## P (Pm-3m)
r2SCAN, harmonic results
lowest phonon among the waves that double the cell (negative if imaginary) by r2SCAN: -266 cm⁻¹
most imaginary phonon (negative, or 0 if there is none) by r2SCAN: -266 cm⁻¹
top of the phonon spectrum by r2SCAN: 369 cm⁻¹